clean GaSb(110), reaction Mg (adatom) + Ga (top layer) → Mg (top layer) + Ga (adatom) (incorporation of an adatom), 1.58 nm² cell
functional: HSE06-D3(BJ)//r2SCAN+rVV10
remark: not checked against measurements; includes a rearrangement of the surface
incorporation energy (negative if favourable): -0.31 eV

clean InAs(110) surface, reaction Zn (adatom) + In (top layer) → Zn (top layer) + In (adatom) (incorporation of an adatom), lateral cell area of 1.57 nm²
functional: ωB97M-V//r2SCAN+rVV10
remark: not checked against measurements
incorporation energy (negative if favourable): -0.44 eV

clean Si(001)-2×1, with its top layer of As, reaction Te (adatom) + As (top layer) → Te (top layer) + As (adatom) (incorporation of an adatom), 2.36 nm² cell
functional: rev-vdW-DF2//r2SCAN+rVV10
remark: not checked against measurements
incorporation energy (negative if favourable): 0.87 eV

clean GaP(110) surface, reaction N (adatom) + P (top layer) → N (top layer) + P (adatom) (incorporation of an adatom), lateral cell area of 1.25 nm²
functional: r2SCAN+rVV10
remark: not checked against measurements; includes a rearrangement of the surface
incorporation energy (negative if favourable): -0.26 eV

clean InAs(110), reaction Mg (adatom) + In (top layer) → Mg (top layer) + In (adatom) (incorporation of an adatom), 1.57 nm² cell
functional: r2SCAN+rVV10
remark: not checked against measurements; includes a rearrangement of the surface
incorporation energy (negative if favourable): -0.71 eV